DFT results

## Tl2GeO3 (space group No. 2)
HSE06 hybrid DFT results
calculated minimum vertical gap between the valence and conduction bands: 2.76 eV
calculated energy gap including spin-orbit interaction: 2.56 eV
ρ: 7.19 g cm⁻³
energy above the lowest-energy combination of other phases: 21 meV atom⁻¹

## CaZnC2O6 (space group No. 118)
PBE0 results
calculated minimum vertical gap between the valence and conduction bands: 6.49 eV
ρ: 3.06 g cm⁻³
measured: CaZnC2O6 (minrecordite, R-3): density 3.44 g/cm³

## Ca3Zn3Al10Te20 (space group P1)
HSE06 hybrid DFT results
calculated minimum vertical gap between the valence and conduction bands: 2.20 eV

## magnesium chromate(VI) (MgCrO4) (space group No. 62)
HSE06 hybrid DFT results
calculated minimum vertical gap between the valence and conduction bands: 4.09 eV